NpPd₂Si₂ (space group I4/mmm) / r2SCAN meta-GGA / absorption of a small sphere in water (400 to 700 nm) 23 μm²/μm³ / absorption of a small sphere in water (700 to 1350 nm) 6.3 μm²/μm³